DFT results

1. Ge4SnS4Te (R3m): PBEsol density ρ 5.146 g/cm³, mean distance to the closest neighbouring atom 2.660 angstrom, unit-cell parameter a 3.896 angstrom, length of lattice vector c 48.99 angstrom, average Ge-site bond length (6 nearest neighbors) 2.741 angstrom
2. Y4Bi2Se9 (P-1): r²SCAN+D3(BJ) density ρ 5.721 g/cm³, mean distance to the closest neighbouring atom 2.797 angstrom, unit-cell parameter a 7.140 angstrom, cell length b 7.171 angstrom, length of lattice vector c 9.994 angstrom, average Y-site bond length (6 nearest neighbors) 2.884 angstrom
3. MgRhF6 (P-3): r2SCAN density ρ 4.181 g/cm³, mean distance to the closest neighbouring atom 1.911 angstrom, unit-cell parameter a 4.942 angstrom, length of lattice vector c 13.59 angstrom
4. Ca2Li4Zn3Ga (P-4m2): r2SCAN density ρ 3.029 g/cm³, mean distance to the closest neighbouring atom 2.724 angstrom, unit-cell parameter a 4.245 angstrom, length of lattice vector c 11.37 angstrom, avg. 1NN shell distance (Li site) 2.630 angstrom
5. NiRhCu3 (Imm2): r2SCAN density ρ 9.939 g/cm³, mean distance to the closest neighbouring atom 2.505 angstrom, unit-cell parameter a 2.572 angstrom, cell length b 3.570 angstrom, length of lattice vector c 12.82 angstrom, average Rh-site bond length (12 nearest neighbors) 2.572 angstrom
6. lutetium sulfide (Pnma): rev-vdW-DF2 density ρ 7.390 g/cm³, mean distance to the closest neighbouring atom 2.708 angstrom, unit-cell parameter a 10.39 angstrom, cell length b 3.758 angstrom, length of lattice vector c 10.27 angstrom, avg. 1NN shell distance (Lu site) 2.734 angstrom; vs measured: Lu2S3 (rhombohedral, R-3c): density = 6.26 g/cm³ (298 K)
7. Ni3Li (I4/mmm): PBEsol density ρ 7.321 g/cm³, mean distance to the closest neighbouring atom 2.434 angstrom, unit-cell parameter a 3.474 angstrom, length of lattice vector c 13.76 angstrom, average Li-site bond length (12 nearest neighbors) 2.449 angstrom
8. pentacopper silicide (C2/m): r2SCAN density ρ 8.264 g/cm³, mean distance to the closest neighbouring atom 2.483 angstrom, unit-cell parameter a 8.014 angstrom, cell length b 3.662 angstrom, length of lattice vector c 5.040 angstrom, conventional unit cell angle β 110.0 deg; vs measured: Cu5Si (cubic, P4332): density = 7.9 g/cm³
9. ScGaAl2N4 (Cm): HSE06 density ρ 4.035 g/cm³, mean distance to the closest neighbouring atom 1.924 angstrom, unit-cell parameter a 10.18 angstrom, cell length b 6.488 angstrom, length of lattice vector c 7.566 angstrom, conventional unit cell angle β 132.2 deg
10. HfZr2Ga4 (Immm): PBEsol density ρ 8.406 g/cm³, mean distance to the closest neighbouring atom 2.567 angstrom, unit-cell parameter a 3.749 angstrom, cell length b 3.885 angstrom, length of lattice vector c 17.35 angstrom, average Zr-site bond length (7 nearest neighbors) 2.801 angstrom
11. Cd4N2Se (Cmcm): r2SCAN density ρ 7.639 g/cm³, mean distance to the closest neighbouring atom 2.383 angstrom, unit-cell parameter a 3.565 angstrom, cell length b 11.76 angstrom, length of lattice vector c 11.54 angstrom, avg. 1NN shell distance (Cd site) 2.379 angstrom
12. LaTaN2O (Fmmm), initially C2/m: HSE06 density ρ 9.299 g/cm³, mean distance to the closest neighbouring atom 2.140 angstrom, unit-cell parameter a 7.886 angstrom, cell length b 7.999 angstrom, length of lattice vector c 8.241 angstrom, closest interatomic contact involving tantalum 2.032 angstrom